First-principles data

Within r²SCAN, Sc5Zr5N4 (P-3m1) is found to have a K$_0$ of 122 GPa.